According to r²SCAN, W2MgO6 in #31 has a N(E) within ~0.4 eV of E_F of 0.333 states/eV per atom.
According to MS-B86bl, ZnGaSnSb3 in Imm2 has a N(E) within ~0.4 eV of E_F of 0.095 states/eV per atom.